Calculated properties

## ScRuMoO6 (Cmm2)
r2SCAN results
remark: the magnetic order is undecided
magnetization M: 0.1 μ_B/atom

## NaRaP (Pnma), (100) facet
r2SCAN results
surface energy σ: 0.5 J/m^2

## KCu3Mg2Ru2O12 (Pn-3)
r2SCAN+U results
rigidity modulus: 94 GPa
modulus of elasticity: 239 GPa

## Li2Y2FeS5 (C2/m)
r2SCAN results
maximum on-site magnetic moment: 3.53 μB
volume magnetization μ_0M: 0.00 T
energy of the lowest non-ferromagnetic order relative to the ferromagnetic state: -51 meV per magnetic atom

## NbVO5 (Pnma)
r2SCAN results
volume per atom: 16 Å3/atom

## LaThCo4B4 (Cmmm)
r2SCAN results
rigidity modulus: 98 GPa
modulus of elasticity: 245 GPa

## Be4SiO3N2 (Cmc21)
r2SCAN results
mass density: 3.07 g cm⁻³
decomposition energy ΔE_d (compound minus competing phases): 35 meV atom⁻¹
cohesive energy E_c: 6.11 eV atom⁻¹

## Th3BiSb3 (R3c), (21-31) facet
r2SCAN+rVV10 results
surface energy σ: 1.2 J/m^2

## potassium chlorate phase II
r2SCAN results
rigidity modulus: 12 GPa
modulus of elasticity: 29 GPa

## 3R-silver ferrite
r2SCAN+U results
maximum on-site magnetic moment: 4.01 μB
volume magnetization μ_0M: 0.00 T
energy of the lowest non-ferromagnetic order relative to the ferromagnetic state: -11.6 meV per magnetic atom

## SrSn4 (R-3m)
r2SCAN results
magnetization M: 0.0 μ_B/atom

## Y2CrNiSi4 (Pmmn), (102) facet
r2SCAN results
surface energy σ: 1.6 J/m^2